First-principles data

gas-phase dissociation Fe(CO)3(CNMe)⁺ → Fe(CO)2(CNMe)⁺ + CO, CNMe: methyl isocyanide
functional: ωB97M-V//ωB97X-D3(BJ)
remark: not checked against measurements; far from the other functionals; a ground state's spin is unsure
dissociation energy at 0 K: 0.87 eV

gas-phase dissociation SiH2MeCl⁺ → SiH2Cl + CH3⁺
functional: ωB97M-V//ωB97X-D3(BJ)
remark: not checked against measurements
dissociation energy at 0 K: 3.21 eV

the gas-phase dissociation HfEtCl2⁻ → HfEtCl + Cl⁻
functional: ωB97M-V//ωB97X-D3(BJ)
remark: not checked against measurements; the spin-orbit correction may lower a closed shell slightly too much
dissociation energy at 0 K: 2.60 eV

unimolecular decomposition of the free GeH2(NH2)2 cation to H + GeH(NH2)2⁺
functional: ωB97M-V//ωB97X-D3(BJ)
remark: not checked against measurements
dissociation energy at 0 K: 0.96 eV

gas-phase dissociation Re(OMe)⁻ → Re + OCH3⁻
functional: ωB97M-V//ωB97X-D3(BJ)
remark: not checked against measurements
dissociation energy at 0 K: 2.19 eV

gas-phase dissociation Se(SiMe3)F⁺ → SeF + SiMe3⁺
functional: ωB97M-V//ωB97X-D3(BJ)
remark: not checked against measurements
dissociation energy at 0 K: 0.98 eV

gas-phase dissociation InH(OtBu)⁻ → In(OtBu)⁻ + H
functional: ωB97M-V//ωB97X-D3(BJ)
remark: not checked against measurements
dissociation energy at 0 K: 2.65 eV

gas-phase dissociation Ni(CO)(PMe3)⁺ → Ni(PMe3)⁺ + CO
functional: ωB97M-V//ωB97X-D3(BJ)
remark: not checked against measurements; far from the other functionals; the double hybrid and the other functionals disagree
dissociation energy at 0 K: 1.37 eV

gas-phase dissociation InMe2(NCO)⁺ → InMe2 + NCO⁺
functional: ωB97M-V//ωB97X-D3(BJ)
remark: not checked against measurements
dissociation energy at 0 K: 6.84 eV

anion dissociation (ScH3⁻ → ScH2 + H⁻, gas phase)
functional: ωB97M-V//ωB97X-D3(BJ)
remark: not checked against measurements
dissociation energy at 0 K: 3.13 eV

PH(CF3)⁻ + H dissociation channel of isolated PH2(CF3)⁻
functional: ωB97M-V//ωB97X-D3(BJ)
remark: not checked against measurements; the ion is at best metastable
dissociation energy at 0 K: 0.79 eV

gas-phase dissociation WO2(OMe)⁺ → WO(OMe)⁺ + O
functional: ωB97M-V//ωB97X-D3(BJ)
remark: not checked against measurements; a ground state's spin is unsure
dissociation energy at 0 K: 6.03 eV

gas-phase reaction NiPr2⁻ → CH3CHNCH(CH3)2 + CH3⁻, parent molecule: diisopropylaminyl radical
functional: ωB97M-V//ωB97X-D3(BJ)
remark: not checked against measurements
dissociation energy at 0 K: 1.47 eV

gas-phase dissociation SnCl3(NEtMe)⁺ → SnCl2(NEtMe)⁺ + Cl
functional: ωB97M-V//ωB97X-D3(BJ)
remark: not checked against measurements; the ion is at best metastable
dissociation energy at 0 K: 3.02 eV

the gas-phase dissociation WOCl4(OH2)⁻ → WOCl4⁻ + H2O
functional: ωB97M-V//ωB97X-D3(BJ)
remark: not checked against measurements
dissociation energy at 0 K: 0.45 eV

gas-phase reaction TeCl(NCO)⁻ → TeCl + NCO⁻
functional: ωB97M-V//ωB97X-D3(BJ)
remark: not checked against measurements
dissociation energy at 0 K: 1.61 eV